Calculated properties

| Compound | Space group | Case | Method | Remark | Result |
|---|---|---|---|---|---|
| InAlP$_{2}$ (P-4m2) with S replacing 6.25% of the P atoms, i.e. 1.4×10²¹ S atoms per cm³ | - | ordered alloy, periodic array of neutral dopants, at the undoped r2SCAN lattice, no spin-orbit coupling | r2SCAN meta-GGA | the same calculation in HSE06 missed its lab check | optical effective mass along c (undoped host with as many electrons in rigid bands) 0.370 m_e; optical effective mass perpendicular to c (undoped host with as many electrons in rigid bands) 0.497 m_e |
| gaseous Ni(Me-amd)2 | - | Me-amd: N,N'-dimethylacetamidinate | ωB97M-V//ωB97X-D3(BJ) | - | ground-state spin multiplicity 1 |
| α-cristobalite SiO$_{2}$(101) terminated by 4.9 non-geminal single silanol groups per nm² | - | reaction O-H* + V(NEtMe)4 → O-V(NEtMe)3* + HNEtMe (first ligand exchange), 1.63 nm² cell | ωB97M-V//r2SCAN+rVV10 | not checked against measurements; other bonds change too | reaction energy (from the separated reactants to the separated products) -1.30 eV; reaction energy (from the separated reactants to the adsorbed products, before desorption) -2.03 eV; desorption energy of the gaseous product 0.74 eV |
| Ta(CH$_{3}$O)$_{4}$N* dissociation into Ta(CH$_{3}$O)$_{4}$* and N* on the N-terminated ε-TaN(10$\bar{1}$1) surface | - | - | harmonic transition-state theory on r2SCAN+rVV10//rev-vdW-DF2 | the same calculation in rev-vdW-DF2 missed its lab check on barriers; the saddle has no imaginary mode on a rigid slab; the barrier may be too low, as DFT didn't follow the whole path | log10 of the forward rate constant in s⁻¹ (200 °C) 4.1; log10 of the forward rate constant in s⁻¹ (300 °C) 5.6; log10 of the forward rate constant in s⁻¹ (400 °C) 6.7; log10 of the backward rate constant in s⁻¹ (300 °C, per site at unit coverages) 4.8 |
| gas-phase dissociative ionization e⁻ + P(OH)(OiPr)2 → P(OH)(OiPr) + OiPr⁺ (rearranged) + 2 e⁻ | - | - | r2SCAN-D4//ωB97X-D3(BJ) | not checked against measurements | thermochemical threshold energy at 0 K 9.46 eV |
| aluminum antimonide (AlSb) | F$\bar{4}$3m | Zr substitutional on Al, charge +1, no free-carrier scattering | PBEsol (partly with r2SCAN force constants) + T-matrix and Boltzmann transport | the same calculation in r2SCAN missed its lab check on dopants that give free carriers; the defect's scattering is probably a little low | threshold defect concentration (lowering the lattice thermal conductivity at 300 K by 10%) 2.4e+18 cm⁻³; threshold defect concentration (lowering the lattice thermal conductivity at 300 K by 50%) 5e+19 cm⁻³ |
| reaction SiH$_{3}$N(CH$_{3}$)$_{2}$* → SiH$_{2}$N(CH$_{3}$)$_{2}$* + H* on Si-terminated CoSi$_{2}$(111) precovered with 3.4 (EtCp) per nm² | - | 1.49 nm² cell | optB88-vdW//rev-vdW-DF2 | the same calculation in rev-vdW-DF2 missed its lab check on clean surfaces' barriers; the layer has a lower arrangement that the search missed; the barrier may be too high, as the path starts above the reactants' lowest state | activation barrier from the adsorbed reactant 1.85 eV; energy of the transition state relative to the gas-phase reactant 1.29 eV |
| H-covered Si(001)-2×1 | - | band of the wag of BH2 bonded to Ge and Si (one mode per cell) at the reacting site after the step BH3(g) + H* → BH2* + H2(g) (at a surface Ge atom next to Si), 2.4 nm² cell | r2SCAN+rVV10 | not checked against measurements; the product may have lower forms | infrared intensity (per cell, field normal to the surface) 2.6 km/mol |
| ZrO2 | P42/nmc | tetragonal structure, in tension along [100], other stresses relaxed | DFT (PBEsol) | past the first instability in r2SCAN | true tensile stress (at 2.5% tensile strain) 5.56 GPa; true tensile stress (at 5% tensile strain) 10.6 GPa; true tensile stress (at 7.5% tensile strain) 14.9 GPa; true tensile stress (at 10% tensile strain) 18.4 GPa; true tensile stress (at 12.5% tensile strain) 20.9 GPa; true tensile stress (at 15% tensile strain) 22.1 GPa |
| single Zn adatom on 1L-MoTe$_{2}$ | - | - | HSE06+D3(BJ)//r2SCAN+rVV10 | the same calculation in r2SCAN+rVV10 missed its lab check on metal adatoms | adsorption energy from the free atom (negative if bound) -0.475 eV |
| amorphous Al$_{2}$O$_{3}$ film on a β-Ga$_{2}$O$_{3}$($\bar{2}$01) substrate | - | Ga atom (bonded to 4 O at 1.81 to 2.19 Å; 3.0 Å from the defect's centre; 4.3 Å into the β-Ga2O3 from the interface) at an O vacancy (charge +2; 3.1 Å into the β-Ga2O3 from the interface) in a stack | PBEsol ΔSCF on HSE06 geometries | atoms' shifts narrowly missed their lab check; one small model of the interface; the glass has partly ordered | core-level Ga 2p binding-energy shift (relative to the same atom without the defect) 1.00 eV; initial-state part of the Ga 2p shift (relative to the same atom without the defect) 1.06 eV; final-state (screening) part of the Ga 2p shift (relative to the same atom without the defect) -0.06 eV |
| In$_{2}$O$_{3}$ in the amorphous state | - | O atom (bonded to 3 In; 2.77 Å from the defect) at interstitial H (charge -1; as H on metal; nearest metals In at 1.9 Å, In at 2.1 Å, In at 2.9 Å, In at 3.3 Å and In at 3.4 Å) | HSE06 on r2SCAN geometries | such values missed their lab check; a learned potential made the glass; usually not the lowest form at this charge | quadrupole coupling C_Q of ¹⁷O 5.27 MHz |
| gaseous Se(NEtMe)2 | - | name: bis(ethylmethylamido)selenium | ωB97M-V without VV10//ωB97X-D3(BJ) | - | dipole moment 1.75 D |
| SiI$_{2}$-elimination step cyclo[C(CH$_{3}$)(SiI$_{2}$)CHCHCHCH]* → (MeCp)* + SiI$_{2}$* on an Si-terminated ZrSi$_{2}$(021) slab (cell axes ordered c < a < b) | - | - | harmonic transition-state theory on rev-vdW-DF2 | this method missed its lab check on barriers | log10 of the forward rate constant in s⁻¹ (200 °C) 11.0; log10 of the forward rate constant in s⁻¹ (300 °C) 11.6; log10 of the forward rate constant in s⁻¹ (400 °C) 12.0; log10 of the backward rate constant in s⁻¹ (300 °C, per site at unit coverages) 3.4 |
| layered hexagonal (held flat) GaN with Ca on 16.7% of the cation sites and Si on 16.7% of the cation sites | - | clamped to the wurtzite phase's (0001) plane at -2% biaxial strain, one quasi-random Ga32Ca8Si8N48 cell | DFT (PBEsol) | not checked against measurements | energy relative to the wurtzite film 503.3 meV per formula unit |
| hydrogen interstitial (H_i) in the vicinity of the monolayer MoS$_{2}$/a-HfO$_{2}$ interface | - | 0.4 Å into the monolayer MoS2 from interface 2, bonded to 1 O at charge +1, bonded to 1 S at charge -1 | HSE06+D3(BJ) | one site in one model; one charge is only metastable; this method missed its lab check | transition level above valence band of amorphous HfO2 (+1/-1) 3.93 eV; transition level below conduction band of amorphous HfO2 (+1/-1) 1.63 eV |
| gaseous MnCp(C2Me2)(CO) | - | name: (2-butyne)(carbonyl)(cyclopentadienyl)manganese | ωB97X-D3(BJ) | a ground state's spin is unsure | Hirshfeld spin population on the 2-butyne ligand -0.02; Hirshfeld spin population on the carbonyl ligand -0.13 |
| transition state no. 3 for aqueous Si-O bond cleavage of the SiO$_{2}$ cluster model Si(OSiH$_{3}$)(OH)F-OSiH$_{3}$ by HF$_{2}$⁻ together with a NH$_{4}$⁺ ion | - | 3 further explicit waters, etchant at 1 mol/L, its parts already together, associative path; at this point: Si-O breaks | ωB97M-V/SMD//B3LYP-D4 | - | Si-O Wiberg bond order (bond to the leaving group) 0.21; intrinsic atomic orbital charge on the central Si 2.00 e; intrinsic atomic orbital charge on the leaving O -0.89 e |
| θ-Al$_{2}$O$_{3}$ | C2/m | complex formed by a Mg substitutional on Al and a Mg substitutional on Al, in its lowest form at each charge | HSE06 hybrid DFT | the supercell may bias an open shell's anisotropy; not checked against measurements | lowest principal value of the elastic dipole (positive if it expands the crystal) (charge 0) 11.4 eV; middle principal value of the elastic dipole (positive if it expands the crystal) (charge 0) 15.6 eV; highest principal value of the elastic dipole (positive if it expands the crystal) (charge 0) 20.3 eV |
| Y,Cl-codoped polar orthorhombic ZrO$_{2}$ (Pca2₁) with Y on 3.12% of cation sites and Cl on 1.56% of anion sites | - | stress-free, one quasi-random Zr31YO63Cl cell, uniform polarization reversal with oxygen crossing the cation planes, through Pbcm | r2SCAN meta-GGA | the same calculation in r2SCAN+rVV10 missed its lab check; real films switch at far lower fields | intrinsic coercive field from the path's steepest slope (forward) 14.2 MV/cm; intrinsic coercive field from the path's steepest slope (backward) 13.6 MV/cm |
| a 2-atom Nb cluster on bare MgO(100) | - | unreacted with the surface | HSE06+D3(BJ)//r2SCAN+rVV10 | the same calculation in r2SCAN+rVV10 missed its lab check; the heaped form may be barely stable, or a saddle | energy of the heaped or upright form less the flat-lying form 1.70 eV |
| amorphous gallium-zinc oxide (5:1 Ga:Zn) | - | O atom (bonded to 2 Ga and 1 Zn; 2.19 Å from the defect) at an O vacancy (charge 0; the missing O was bonded to 3 Ga and 1 Zn; nearest metals Ga at 1.4 Å, Ga at 1.8 Å, Zn at 2.6 Å, Ga at 2.8 Å and Ga at 3.5 Å) | LAK on r2SCAN geometries | such values missed their lab check; a learned potential made the glass; includes a lasting rearrangement of the glass | quadrupole coupling C_Q of ¹⁷O 5.16 MHz |
| (111)-oriented nickel with a clean surface | - | etch step CF4(g) → CF3 (on 1 Ni) + F (on 3 Ni) (CF4 breaking its C-F bond), 0.83 nm² cell | r2SCAN+rVV10 | - | Bader charge of the reacting Ni atom at the transition state 0.13 e; Bader charge of the reacting C atom at the transition state 2.22 e; Bader charge of the reacting F atom at the transition state -0.66 e |
| amorphous indium-zinc oxide (2:1 In:Zn) | - | O atom (neighbours In at 2.14 Å (which has 5 O), In at 2.16 Å (5 O), In at 2.30 Å (6 O), In at 2.33 Å (6 O)), defect-free, quenched sample 7, 1 eV broadening, energy scale calibrated to ZnO's measured peak | r2SCAN with half a core hole | such values missed their lab check; a learned potential made the glass | onset of the O K-edge absorption (where the cross-section reaches 0.25 Mb) 531.29 eV; centroid of the O K-edge absorption (over 528 to 548 eV) 538.05 eV; peak energy of the O K-edge absorption (1st of 3 peaks) 533.4 eV; peak energy of the O K-edge absorption (2nd of 3 peaks) 537.0 eV; peak energy of the O K-edge absorption (3rd of 3 peaks) 538.9 eV |
| Si0.5Ge0.5(100)-(2×1), with one H on each dimer atom | - | C atom (in C4H10AlO; bonded to H, O and 2 C) of the adsorbed product of the step Si-H* + AlMe2(OiPr) → Si-AlMe(OiPr)* + CH4, coverage 0.82 per nm² | r2SCAN on r2SCAN+rVV10 geometries | one random arrangement of the alloy; the product may have lower forms | Bader charge of C (ground state) 0.58 e; Bader charge of C (with the core hole, counting its charge) -0.54 e; adsorbate's gain of Bader electrons with the core hole (which overstates the charge transfer) 0.14 |
| sphalerite SeZn | - | complex formed by a Li substitutional on Zn and a N substitutional on Se, charge -1, C3v symmetry, atom: the defect's Li, with 1 N and 3 Se as neighbours | r2SCAN meta-GGA | the cell may be too small | single-atom (Einstein) wavenumber (stiffest axis, with all other atoms held) 320 cm-1; single-atom (Einstein) wavenumber (middle axis, with all other atoms held) 317 cm-1; single-atom (Einstein) wavenumber (softest axis, with all other atoms held) 196 cm-1 |
| oxidation of the Si-Si bond in the SiF$_{3}$-Si(SiH$_{3}$)(GeH$_{3}$)$_{2}$ cluster (a model for SiGe) by the HO$_{2}$⁻ anion in aqueous medium | - | 3 further explicit waters, etchant at 1 mol/L, multistep oxidation | ωB97M-V/SMD//B3LYP-D4 | this method missed its lab check | electronic energy of the reactant complex relative to the separated reactants -34.2 kJ/mol; electronic energy of the intermediate relative to the separated reactants (adduct) -125.2 kJ/mol; electronic energy of the second transition state relative to the separated reactants (Si-O forms, Si-Si breaks, O-O breaks and H transfer) -81.4 kJ/mol; electronic energy of the product complex relative to the separated reactants -650.4 kJ/mol |
| intermetallic CuAl$_{2}$ | I4/mcm | Re substitutional on Al | r2SCAN meta-GGA | not checked against measurements | solution energy (against bulk Re and bulk Al) 0.94 eV |
| Pt | Fm$\bar{3}$m | A-type step on the (111) surface, unreconstructed, one layer high, from the vicinal (223) surface with terraces 11.2 Å wide | DFT (PBEsol) | - | lowering of the step energy by relaxation (per period) 220 meV; number of missing neighbours per period (within 3.32 Å, beyond the terraces') 2; step period 2.77 Å; step height 2.26 Å |
| displacement of 2 H$_{2}$O from [Hg(C$_{3}$H$_{4}$N$_{2}$)(H$_{2}$O)$_{5}$]²⁺(aq) by C$_{3}$H$_{4}$N$_{2}$(aq) to form [Hg(C$_{3}$H$_{4}$N$_{2}$)$_{2}$(H$_{2}$O)$_{3}$]²⁺(aq) | - | ligand, in any protonation state: imidazole | r2SCAN-D4/SMD//B3LYP-D4 with 12 explicit outer waters | the same calculation in ωB97M-V/SMD missed its lab check; the method's mean absolute error on like measurements is 2.9 log units | log10 of the binding constant at 25 °C 9.0 |
| antiparallel bilayer of GaSe-type AlSe sliding from AbbA BaaB to AbbA CbbC stacking | - | sites lettered from the bottom, anions in capitals | r2SCAN+rVV10 | - | lattice constant (fixed at the lone layer's) 3.741 Å |
| Cu interstitial near the SiO$_{2}$/Si(001) interface (model 2) | - | 2.7 Å into the Si from interface 1, bonded to 1 O + 6 Si at charge +1, bonded to 1 O + 1 Si at charge -1 | HSE06 hybrid DFT | one site in one model; includes a wider rearrangement of the stack; its depth differs with its charge; includes rebonding | mass-weighted displacement ΔQ between the charge states (+1/-1) 23.0 amu^½ Å |